Calculated properties

Si vacancy near the SiO<sub>2</sub>/4H-SiC(1-100) interface, 3-C, 1-O bonded site in 4H-SiC, 1.1 Å from interface 2
functional: HSE06
remark: one site in one model; one charge is only metastable; includes a wider rearrangement of the stack; its rebonding leaves an atom further out short of a bond; not converged with the cell's size; this method missed its lab check
ε(-3/-4) − E<sub>VBM</sub>, 4H-SiC: 3.88 eV
thermodynamic charge-transition level ε(-3/-4) below the conduction-band minimum of 4H-SiC: -0.75 eV
-3/-4 CTL referenced to the VBM of amorphous SiO<sub>2</sub>: 6.38 eV
energy from the -3/-4 transition level up to the amorphous SiO<sub>2</sub> CBM: 1.09 eV